Simulation summary

complex ion [Ru(NH3)3(H2O)4]⁴⁺ dissolved in water, monocapped trigonal prismatic, singlet
functional: ωB97M-V/SMD//B3LYP-D4 with 12 explicit outer waters
summed IAO partial charge of the outer waters: 0.98 e

[AsO2(C2O4)(OH)]²⁻ anion in water, tetrahedral, singlet, ligand bound by 1 carboxyl O; ligand, in any protonation state: oxalate
functional: ωB97M-V/SMD//B3LYP-D4 with 12 explicit outer waters
summed IAO partial charge of the outer waters: -0.51 e

aqueous [Mn(C2H8N2)2(H2O)2]²⁺, octahedral, sextet, ligand bound by 4 amine N; ligand, in any protonation state: ethylenediamine
functional: ωB97M-V/SMD//B3LYP-D4 with 12 explicit outer waters
summed IAO partial charge of the outer waters: 0.23 e

monoanion [Y(C2O4)2(H2O)4]⁻ in water solution, dodecahedral, singlet, ligand bound by 4 carboxyl O; ligand, in any protonation state: oxalate
functional: ωB97M-V/SMD//B3LYP-D4 with 12 explicit outer waters
summed IAO partial charge of the outer waters: -0.13 e

aqueous [Sc(C3H2O4)2(H2O)2]⁻, octahedral, singlet, ligand bound by 4 carboxyl O; ligand, in any protonation state: malonate
functional: ωB97M-V/SMD//B3LYP-D4 with 12 explicit outer waters
summed IAO partial charge of the outer waters: -0.13 e

aqueous [ReO3(C4H5O6)(H2O)], octahedral, singlet, ligand bound by 1 alcohol O and 1 carboxyl O, protonated at alcohol O and carboxyl O ×2; ligand, in any protonation state: L-tartrate
functional: ωB97M-V/SMD//B3LYP-D4 with 12 explicit outer waters
summed IAO partial charge of the outer waters: 0.28 e

monoanion [WF4(OH)(H2O)]⁻ in water solution, octahedrally coordinated, triplet spin state
functional: ωB97M-V/SMD//B3LYP-D4 with 12 explicit outer waters
summed IAO partial charge of the outer waters: -0.13 e

[TiO(C2H4O2)(OH)2]²⁻ anion in water, square pyramidal, singlet, ligand bound by 2 alcohol O; ligand, in any protonation state: ethylene glycol
functional: ωB97M-V/SMD//B3LYP-D4 with 12 explicit outer waters
summed IAO partial charge of the outer waters: -0.70 e

monoanion [Mo(C2H4O7P2)(H2O)4]⁻ in water solution, octahedral, quartet, ligand bound by 2 phosphoryl O, protonated at alcohol O; ligand, in any protonation state: 1-hydroxyethane-1,1-diphosphonate
functional: ωB97M-V/SMD//B3LYP-D4 with 12 explicit outer waters
summed IAO partial charge of the outer waters: -0.16 e

monoanion [Sb(H3SiO4)(OH)5]⁻ in water solution, octahedral, singlet, ligand bound by 1 O, protonated at O ×3; ligand, in any protonation state: silicate
functional: ωB97M-V/SMD//B3LYP-D4 with 12 explicit outer waters
summed IAO partial charge of the outer waters: -0.15 e

[TeO(C2H5NO2)(OH)2(H2O)] (solvent: water), square pyramidal, singlet, ligand bound by 1 carboxyl O, protonated at amine N; ligand, in any protonation state: glycinate
functional: ωB97M-V/SMD//B3LYP-D4 with 12 explicit outer waters
summed IAO partial charge of the outer waters: -0.14 e

aqueous [Ge(C2H3O2)2(OH)4]²⁻, octahedral, singlet, ligand bound by 2 carboxyl O; ligand, in any protonation state: acetate
functional: ωB97M-V/SMD//B3LYP-D4 with 12 explicit outer waters
summed IAO partial charge of the outer waters: -0.70 e

[La(HSO4)(H2O)7]²⁺ complex in water, square antiprismatic, singlet, ligand bound by 1 sulfuryl O, protonated at sulfuryl O; ligand, in any protonation state: sulfate
functional: ωB97M-V/SMD//B3LYP-D4 with 12 explicit outer waters
summed IAO partial charge of the outer waters: 0.57 e

monoanion [Hf(HPO4)2(OH)(H2O)2]⁻ in water solution, pentagonal bipyramidal, singlet, ligand bound by 4 phosphoryl O, protonated at phosphoryl O ×2; ligand, in any protonation state: phosphate
functional: ωB97M-V/SMD//B3LYP-D4 with 12 explicit outer waters
summed IAO partial charge of the outer waters: -0.02 e

[Ce(C7H4O3)(H2O)6]⁺(aq), square antiprismatic, doublet, ligand bound by 1 carboxyl O and 1 phenolic O; ligand, in any protonation state: salicylate
functional: ωB97M-V/SMD//B3LYP-D4 with 12 explicit outer waters
summed IAO partial charge of the outer waters: 0.36 e

monoanion [TiCl4(H2O)2]⁻ in water solution, octahedral, one unpaired electron
functional: ωB97M-V/SMD//B3LYP-D4 with 12 explicit outer waters
summed IAO partial charge of the outer waters: 0.06 e

[Y(C3H2O4)(OH)(H2O)4] (solvent: water), pentagonal bipyramidal, singlet, ligand bound by 2 carboxyl O; ligand, in any protonation state: malonate
functional: ωB97M-V/SMD//B3LYP-D4 with 12 explicit outer waters
summed IAO partial charge of the outer waters: 0.13 e

aqueous [MoO2(C3H2O4)(C3H3O4)(OH)]²⁻, octahedral, singlet, ligand bound by 3 carboxyl O, protonated at carboxyl O; ligand, in any protonation state: malonate
functional: ωB97M-V/SMD//B3LYP-D4 with 12 explicit outer waters
summed IAO partial charge of the outer waters: -0.43 e

monoanion [Ag(C2H4NO2)(OH)]⁻ in water solution, linear, singlet, ligand bound by 1 amine N; ligand, in any protonation state: glycinate
functional: ωB97M-V/SMD//B3LYP-D4 with 12 explicit outer waters
summed IAO partial charge of the outer waters: -0.51 e

[Ba(C3H2O4)(H2O)6] (solvent: water), dodecahedral, singlet, ligand bound by 2 carboxyl O; ligand, in any protonation state: malonate
functional: ωB97M-V/SMD//B3LYP-D4 with 12 explicit outer waters
summed IAO partial charge of the outer waters: -0.03 e

monoanion [TeO(C2HO4)2(OH)3]⁻ in water solution, octahedral, singlet, ligand bound by 2 carboxyl O, protonated at carboxyl O ×2; ligand, in any protonation state: oxalate
functional: ωB97M-V/SMD//B3LYP-D4 with 12 explicit outer waters
summed IAO partial charge of the outer waters: -0.08 e

monoanion [Cu(C4H4O5)(H2O)2]⁻ in water solution, T-shaped, singlet, ligand bound by 1 carboxyl O, protonated at alcohol O; ligand, in any protonation state: L-malate
functional: ωB97M-V/SMD//B3LYP-D4 with 12 explicit outer waters
summed IAO partial charge of the outer waters: -0.24 e